| Crystal | System | Functional | Core-level Si 2p3/2 binding energy (from the vacuum level of the adsorbate-free surface, calibrated to one measured line) [eV] | Core-level Si 2p3/2 binding-energy shift (relative to the substrate's own line) [eV] |
|---|---|---|---|---|
| bare Si(100), with buckled dimers (p(2×2)) | surface Si atom (bonded to 3 Si, and to O of the adsorbate; 0.4 Å below the adsorbate-free surface's top heavy atom) beside intact adsorbed HCHO, coverage 0.85 per nm² | HSE06 ΔSCF on r²SCAN+rVV10 geometries | 104.94 | 0.65 |